Simulation summary

Calculations on the (110) tetragonal Ga$_2$PdRu surface (P4/mmm) (film 6.5 angstroms in thickness) with LDA yield a work function φ of 4.91 eV.
With PBEsol, we obtain for substitutional zinc on the aluminum site in a sheet of aluminum trichloride (1 out of 8) a work function φ of 7.71 eV.
With vdW-DF-C09, we obtain for the (11$\bar{2}$0) hexagonal AuV$_4$SiC$_2$ surface (P$\bar{6}$m2) (film 7.3 angstroms in thickness) a work function φ of 3.99 eV.
With HSE06, we obtain for the (100) tetragonal Cr$_5$V$_4$ surface (I4/mmm) (film 8.6 angstroms in thickness) a work function φ of 3.68 eV.
Calculations on the (110) cubic Ga$_2$CoRu surface (Fm$\bar{3}$m) (film 8.3 angstroms in thickness) with r²SCAN yield a work function φ of 4.81 eV.
With vdW-DF2, we obtain for the (10$\bar{1}$0) hexagonal In$_3$CuRh$_2$La$_3$ surface (P$\bar{6}$2m) (film 19.5 angstroms in thickness) a work function φ of 3.16 eV.
With PBEsol, we obtain for the (001) surface of Au8Cu (I4/mmm) (3.9 Å film) (remark: doubtful) a work function φ of 5.25 eV.
With r2SCAN+rVV10, we obtain for the (110) surface of RuRh2NiAl4 (P4mm) (6.3 Å film) a work function φ of 4.88 eV.
With HSEsol, we obtain for the (10$\bar{1}$0) hexagonal BiPd$_2$ surface (P$\bar{6}$2m) (film 6.7 angstroms in thickness) (remark: doubtful: the k-mesh, or the interpolation on it, may be too coarse) a work function φ of 4.45 eV.
With r2SCAN+rVV10, we obtain for the (110) surface of Pt5Pd3 (P4/mmm) (9.8 Å film) a work function φ of 5.51 eV.
Calculations on the (110) tetragonal Ir$_2$Sc$_3$Mg surface (P4/mmm) (film 8.8 angstroms in thickness) with HSE06 yield a work function φ of 3.73 eV.
Calculations on a (100) film of ZrCoBC (about 10 Å thick (on the ordered crystal's own axes), with Pt for the outermost Co) with HSE06 yield a work function φ of 4.49 eV.
Calculations on the (100) tetragonal Al$_2$BAs$_3$ surface (I$\bar{4}$m2) (film 5.6 angstroms in thickness) with LDA (remark: doubtful) yield a work function φ of 5.27 eV.
Calculations on the (101) tetragonal Fe$_8$Si surface (I4/mmm) (film 9.3 angstroms in thickness) with r²SCAN (remark: doubtful: this method may have relaxed the cell to another structure than the given one) yield a work function φ of 4.04 eV.
Calculations on the (100) surface of Fe4Pd5 (I4/mmm) (8.0 Å film) with PBEsol yield a work function φ of 4.65 eV.
With HSE06, we obtain for the (001) surface of Zr2BN (Cmcm) (12.7 Å film) a work function φ of 3.14 eV.
With r²SCAN, we obtain for a (10$\bar{1}$0) surface slab of InSc$_2$N (about 14 Å thick, orientation given in the ordered crystal's axes, with thallium in place of the outermost indium) a work function φ of 3.37 eV.
With HSE06, we obtain for the (010) surface of YC (C2/m) (3.5 Å film) a work function φ of 2.62 eV.
Calculations on a (10$\bar{1}$1) surface slab of In$_4$PdPt$_2$ (about 7 Å thick, orientation given in the ordered crystal's axes, with magnesium in place of the outermost indium) with HSE06 yield a work function φ of 3.67 eV.
Calculations on a (10-10) film of InBiO2 (about 9 Å thick (on the ordered crystal's own axes), with Sb for the outermost Bi) with PBEsol (remark: doubtful) yield a work function φ of 4.35 eV.
With mBEEF, we obtain for the (110) tetragonal Y$_2$MgSe$_3$ surface (I4/mmm) (film 11.2 angstroms in thickness) a work function φ of 2.84 eV.
With HSE06, we obtain for the (100) surface of Cs2RbNbOF5 (I4mm) (9.9 Å film) a work function φ of 1.76 eV.
Calculations on the (110) tetragonal MoW$_4$Ta$_3$ surface (P4/mmm) (film 4.5 angstroms in thickness) with PBEsol yield a work function φ of 4.69 eV.
With AM05, we obtain for the (100) tetragonal SnNi$_3$Pt$_4$ surface (I4/mmm) (film 5.8 angstroms in thickness) a work function φ of 4.93 eV.
With vdW-DF-C09, we obtain for the (101) tetragonal V$_3$Ti surface (P4/nmm) (film 8.7 angstroms in thickness) a work function φ of 3.17 eV.
With AM05, we obtain for the (110) surface of TaPt2 (I4/mmm) (9.5 Å film) a work function φ of 4.66 eV.
Calculations on a (001) surface slab of AlPt$_6$Y$_2$ (about 12 Å thick, orientation given in the ordered crystal's axes, with gold in place of the outermost platinum) with HSE06 yield a work function φ of 4.59 eV.
Calculations on the (110) surface of Y2ScAg (P4/mmm) (7.4 Å film) with HISS yield a work function φ of 2.96 eV.
With HISS, we obtain for the (110) cubic RhMgSb surface (F$\bar{4}$3m) (film 8.7 angstroms in thickness) a work function φ of 4.23 eV.
Calculations on the (001) tetragonal NbTi surface (P4/nmm) (film 19.3 angstroms in thickness) with r²SCAN yield a work function φ of 3.35 eV.
Calculations on the (110) tetragonal AlRu$_4$Ta$_3$ surface (P4/mmm) (film 10.8 angstroms in thickness) with r²SCAN yield a work function φ of 4.61 eV.
Calculations on the (11$\bar{2}$0) trigonal GaYGe surface (P3m1) (film 10.3 angstroms in thickness) with HSE06 (remark: doubtful: the cell's symmetry or starting geometry may have kept it from a lower structure) yield a work function φ of 4.10 eV.